DFT results

α-manganese molybdate by r2SCAN+rVV10 -> energy of formation -2.15 eV per atom [experimental value: formation enthalpy -1191.6 kJ/mol (monoclinic, 298 K)]
KClF4 in I4/mcm by r2SCAN+rVV10 -> energy of formation -1.60 eV per atom
CsZnScS3 in Cmcm by r2SCAN+rVV10 -> energy of formation -1.70 eV per atom
Ba6AgIn3 in P21/m by r2SCAN+rVV10 -> energy of formation -0.40 eV per atom
Hf4Bi3Te in Pmmn by DFT-r2SCAN -> energy of formation -0.41 eV per atom
Tl2Ti4O9 in C2/m by DFT-r2SCAN -> energy of formation -2.85 eV per atom
BaGaAlTe4 in P4/nbm by r2SCAN+rVV10 -> energy of formation -0.99 eV per atom
Bi5Ga2O12 in C2/m by DFT-r2SCAN -> energy of formation -1.36 eV per atom
In2Ti2O7 in Fd-3m by DFT-HSE06 -> energy of formation -2.37 eV per atom
TaIr3Al2 in P4/mmm by DFT-r2SCAN -> energy of formation -0.96 eV per atom
Pt15HgSi24 in P3m1 by DFT-r2SCAN -> energy of formation -0.44 eV per atom
MgMnF5 in C2/c by r2SCAN+rVV10 -> energy of formation -3.19 eV per atom
ZrOsBe4 in F-43m by DFT-r2SCAN -> energy of formation -0.47 eV per atom
Ni7Cu3 in R-3m by DFT-PBEsol -> energy of formation 0.01 eV per atom
Hf2HgN in Cmcm by DFT-r2SCAN -> energy of formation -1.04 eV per atom
Gd2W3O12 (gadolinium tungstate) in Pbcn by DFT-r2SCAN -> energy of formation -2.81 eV per atom [experimental value: Gd2W3O12 (C2/c): formation enthalpy -4607 kJ/mol (298 K)]
Sr5Tl3 in I4/mcm by DFT-PBEsol -> energy of formation -0.35 eV per atom
LaAg5F8 in I-4m2 by r2SCANh -> energy of formation -2.12 eV per atom
NaCl-type indium monoselenide by r2SCAN+rVV10 -> energy of formation -0.56 eV per atom [experimental value: InSe (rhombohedral, R3m): formation enthalpy -118 kJ/mol (298 K)]
Ti5Mo3 in Pmm2 by DFT-r2SCAN -> energy of formation -0.04 eV per atom
Ga3AlO6 in R-3 by DFT-HSE06 -> energy of formation -2.23 eV per atom
GeMoO2 in P-1, without spin polarization by DFT-r2SCAN -> energy of formation -1.38 eV per atom
CuNiSe2 in P-1 by DFT-r2SCAN -> energy of formation -0.26 eV per atom
CsCl-type TiRe by DFT-r2SCAN -> energy of formation -0.43 eV per atom
La3BiO6 in Cmcm by DFT-r2SCAN -> energy of formation -3.10 eV per atom
AsTeSe2 in P1 by r2SCAN+D4 -> energy of formation -0.04 eV per atom
RbAsCl4 in P21/c by r2SCAN+rVV10 -> energy of formation -1.36 eV per atom
TiPd6Bi in P4/mmm by r2SCAN+rVV10 -> energy of formation -0.45 eV per atom
La4Rh2Br3 in P-3m1 by optB86b-vdW -> energy of formation -1.30 eV per atom
ordered Ag2In0.125Ga0.875BSe4 in I-4 by DFT-HSE06 -> energy of formation -0.36 eV per atom
CoCr3Te8 in C2/m by r2SCAN+rVV10 -> energy of formation -0.29 eV per atom
Cu2AlSe3 in Imm2 by r2SCAN+rVV10 -> energy of formation -0.56 eV per atom